Simulation summary

Calculations on a 2D sheet of ordered InTe0.5Se0.25S0.25 [Cm] (1 monolayer) with r2SCAN+D3(BJ) (remark: doubtful) yield an electron affinity of 4.09 eV.
Calculations on a neutral vacancy on the tungsten sublattice (V_W) in a sheet of WS2 (36-atom simulation cell) with DFT-PBEsol yield an electron affinity of 5.37 eV.
Calculations on the neutral antimony self-interstitial (Sb_i) in SbFeSe3 [R3] (30-atom simulation cell) with DFT-PBEsol (remark: doubtful) yield a net magnetic moment of the simulation cell (spin only) of 0.042 μB and a largest local spin magnetic moment μ_spin of 2.851 μB.
Experimentally, AlN (P63mc) has a band gap of 6.2 eV (2H, 300 K). With PBE+rVV10L, we obtain for AlN a calculated direct gap Eg,dir of 3.944 eV.
Calculations on the (100) surface of FeB-type TiSi [Pnma] (6.5 Å film) with DFT (r2SCAN) yield a surface energy per unit area of 2.43 J m⁻².
With DFT-PBEsol, we obtain for CrWO4 [P-42_1m] (remark: doubtful: the average over energy may be far from the value at the Fermi level itself, and can even change the other way) a N(E) within ~0.4 eV of EF of 0.174 states/eV per atom.
With HSE06@PBE, we obtain for a 2D sheet of Pt2ZrSe2S4 an ionization potential (IP) of 6.37 eV.
Calculations on the (001) C49 HfSi2 surface (5.5-Å-thick slab) with PET-OMat-S (machine-learned potential) yield a surface energy per unit area of 1.61 J m⁻².